Simulation summary

## cubic YSc3Pt4Sb4 in P-43m
PBEsol0 results
remark: doubtful: it includes the strain energy of another functional's geometry
energy of mixing from YPtSb and ScPtSb in the F-43m structure: 10.35 meV/atom